Simulation summary

With r²SCAN, we obtain for Co2Ni2Ga3 (space group R3) a net magnetic moment μ of 0.4 μB/atom.

Calculations on Ti13P2S27 (space group P3) with HSE06+D3 yield a net magnetic moment μ of 0.0 μB/atom.